When the (010) surface of Ag2Zn2TeO6 (C2/m) (13.8 Å film) is calculated with DFT-HSE06, the mean nearest-neighbour distance is 1.996 angstrom, the vertical distance between the film's topmost and bottommost nuclei is 12.12 angstrom and the minimum atomic pair distance r_min is 1.896 angstrom. When Pb substituting for Ge (4-fold site) in Ca2PtGe2 (C2/m) (1 in 12) is calculated with DFT-r2SCAN, the cell parameter a is 10.74 angstrom, the lattice parameter b is 4.415 angstrom, the lattice constant c is 10.58 angstrom, the average of the 4 shortest interatomic distances from the doping site is 2.819 angstrom and the volume change per atom is 2.154 %. When the (100) surface of PdCo6 (#139) (6.3 Å film) is calculated with N12, the N(E) within ~0.2 eV of EF is 1.259 states/eV per atom, the electron spin polarization in an energy window around EF is -75.09 % and the largest on-site spin moment is 1.806 Bohr magnetons. We ran SOGGA on a (111)-oriented slab of Ga6FeY2 (about 15 Å thick (on the ordered crystal's own axes), with Al for the outermost Ga) and found that its magnetic moment is 0.22 Bohr magnetons per atom. When neutral v_Sr (next to 5 Ga and 3 Ir) in Ga2IrSr2 (#12) (30-atom cell, from the pure elements) is calculated with DFT-PBEsol, the E_form is 2.46 eV. We ran DFT-r2SCAN on neutral v_Hf in a sheet of HfSeHBr (36-atom cell) (remark: doubtful) and found that its electron affinity (EA) is 5.86 eV. When Br substituting for S (site 1 of 3) in LiBa2GaS4 (P21/m) (1 in 16) is calculated with mTASK, the total spin moment per cell is 1 Bohr magnetons and the largest on-site spin moment is 0.372 Bohr magnetons. When As_P (site 2 of 2) in Y6P3TeSe2 (#2) (1 in 9) is calculated with DFT (LDA), the N(E) within ~0.4 eV of EF is 0.331 states/eV per atom. When Ti3HfC2Si2 (#6) is calculated with DFT-r2SCAN, the N(E) within ~0.4 eV of EF is 0.426 states/eV per atom. We ran DFT-HSE06 on TiTa2HfO8 (#8) (remark: doubtful: the average over energy may be far from the value at the Fermi level itself, and can even change the other way) and found that its N(E) within ~0.4 eV of EF is 0.115 states/eV per atom. We ran DFT-r2SCAN on the (010) surface of Cd2MgSTe2 (#8) (4.4 Å film) and found that its E_vac − E_VBM is 6.07 eV. We ran r2SCAN+rVV10+SOC on Ta_In (6-fold site) in In3Se4 (#166) (16.7% Ta) and found that its N(E) within ~0.4 eV of EF is 0.397 states/eV per atom. We ran DFT-HSE06 on neutral N_i in In2CuPd5 (#55) (32-atom cell) and found that its N(E) within ~0.4 eV of EF is 0.248 states/eV per atom. We ran rMS-RPBEl on Si_Ga in Ga3La (#194) (1 in 18) and found that its N(E) within ~0.4 eV of EF is 0.290 states/eV per atom. When PdPt2Ni2Co (#119) is calculated with DFT-r2SCAN, the crystal density is 14.21 g cm⁻³, the mean nearest-neighbour distance is 2.598 angstrom, the cell parameter a is 3.723 angstrom, the lattice constant c is 22.70 angstrom, the avg. distance from Pt to its 12 NNs is 2.650 angstrom and the avg. distance from Ni to its 12 NNs is 2.650 angstrom. We ran DFT (LDA) on neutral v_Ge (site 2 of 3) in SnGe3SeTe3 (#160) (32-atom cell, from the pure elements) (remark: doubtful: it includes the strain energy of another functional's geometry) and found that its E_form is 0.71 eV. When the (001) surface of VSiO3 (#15) (7.4 Å film) is calculated with DFT-r2SCAN (remark: not the ground state), the electron affinity (EA) is 4.07 eV. We ran PET-MAD-S 1.6 (machine-learned potential) on AlRu5Ti4 (#123) and found that its ΔHf is -0.85 eV atom⁻¹. When double perovskite OsFeCa2O6 is calculated with mBEEF (remark: doubtful: the moment doesn't fit the electron count, so bands are partly filled on this k-mesh), the largest on-site spin moment is 4.074 Bohr magnetons. When BiAsSe (#62) is calculated with DFT-r2SCAN, the N(E) within ~0.4 eV of EF is 0.065 states/eV per atom. We ran DFT-HSE06 on Al2GaP3 (#186) and found that its calculated widest DOS gap near the Fermi level EF is 2.270 eV and its calculated highest occupied to lowest unoccupied eigenvalue gap is 2.270 eV. We ran DFT-HSE06 on Co2Fe2Mn3 (#160) and found that its N(E) within ~0.2 eV of EF is 0.894 states/eV per atom. When an isolated sheet of PbGeI4 (#12) (3 layers) is calculated with rVV10, the electron affinity (EA) is 4.14 eV. When the (010) surface of cobaltite (cobalt arsenic sulfide) (11.0 Å film) is calculated with DFT-PBEsol, the surface energy σ is 1.51 J m-2.